First-principles data

[r²SCAN+rVV10] C11H9ClO4 [#4]: Cl-site V_zz = 35.2 ×10²¹ V/m², EFG asymmetry parameter η at the Cl site = 0.16, Cl quadrupolar coupling constant C_Q (absolute value) = 69.4 MHz, highest Cl NQR frequency = 34.9 MHz
[r2SCAN meta-GGA] CaScSe2 [#129]: Ca-site V_zz = 1.82 ×10²¹ V/m², EFG asymmetry parameter η at the Ca site = 0.00, Ca quadrupolar coupling constant C_Q (absolute value) = 1.79 MHz, highest Ca NQR frequency = 0.385 MHz, Sc-site V_zz = -1.82 ×10²¹ V/m², EFG asymmetry parameter η at the Sc site = 0.00
[r2SCAN meta-GGA] Y3Mg3CuGa2 [#189]: Y-site V_zz = -5.07 ×10²¹ V/m², EFG asymmetry parameter η at the Y site = 0.86, Mg-site V_zz = -0.06 ×10²¹ V/m², EFG asymmetry parameter η at the Mg site = 0.86, Mg quadrupolar coupling constant C_Q (absolute value) = 0.287 MHz, highest Mg NQR frequency = 0.078 MHz
[r2SCAN meta-GGA] La6RuIrPt2 [#146]: Ru-site V_zz = -1.27 ×10²¹ V/m², EFG asymmetry parameter η at the Ru site = 0.00, Ru quadrupolar coupling constant C_Q (absolute value) = 14.2 MHz, highest Ru NQR frequency = 4.25 MHz
[r2SCAN meta-GGA] CuFeCr4Se4S4 [F-43m]: Cu-site V_zz = 0.00 ×10²¹ V/m², Fe-site V_zz = 0.00 ×10²¹ V/m², Cr-site V_zz = -0.63 ×10²¹ V/m², EFG asymmetry parameter η at the Cr site = 0.00, Cr quadrupolar coupling constant C_Q (absolute value) = 2.30 MHz, highest Cr NQR frequency = 1.15 MHz
[r²SCAN+U] RbCoF3 [Pm-3m]: Rb-site V_zz = 0.21 ×10²¹ V/m², EFG asymmetry parameter η at the Rb site = 0.00, Rb quadrupolar coupling constant C_Q (absolute value) = 0.674 MHz, highest Rb NQR frequency = 0.337 MHz, Co-site V_zz = 9.28 ×10²¹ V/m², EFG asymmetry parameter η at the Co site = 0.00
[r2SCAN meta-GGA] BiSc3S6 [#11]: Bi-site V_zz = -5.99 ×10²¹ V/m², EFG asymmetry parameter η at the Bi site = 0.36, Bi quadrupolar coupling constant C_Q (absolute value) = 61.1 MHz, highest Bi NQR frequency = 10.1 MHz
[r2SCAN meta-GGA] ScRh6SiP3 [#174]: P-site V_zz = 3.97 ×10²¹ V/m², EFG asymmetry parameter η at the P site = 0.78
[r2SCAN meta-GGA] Ca2Pt4Sn3Bi [#115]: Ca-site V_zz = 0.40 ×10²¹ V/m², EFG asymmetry parameter η at the Ca site = 0.87, Ca quadrupolar coupling constant C_Q (absolute value) = 0.397 MHz, highest Ca NQR frequency = 0.078 MHz, Bi-site V_zz = -29.3 ×10²¹ V/m², EFG asymmetry parameter η at the Bi site = 0.00
[r2SCAN meta-GGA] AgGaSeS [#9]: Ag-site V_zz = 6.07 ×10²¹ V/m², EFG asymmetry parameter η at the Ag site = 0.15, Ga-site V_zz = -0.25 ×10²¹ V/m², EFG asymmetry parameter η at the Ga site = 0.99, Ga quadrupolar coupling constant C_Q (absolute value) = 1.04 MHz, highest Ga NQR frequency = 0.599 MHz
[r2SCAN meta-GGA] V6WCr5 [#65]: W-site V_zz = 3.45 ×10²¹ V/m², EFG asymmetry parameter η at the W site = 0.06
[r²SCAN+rVV10] BiGa2Te4 [#87]: Bi-site V_zz = -56.1 ×10²¹ V/m², EFG asymmetry parameter η at the Bi site = 0.01, Bi quadrupolar coupling constant C_Q (absolute value) = 572 MHz, highest Bi NQR frequency = 95.4 MHz, Ga-site V_zz = -0.76 ×10²¹ V/m², EFG asymmetry parameter η at the Ga site = 0.07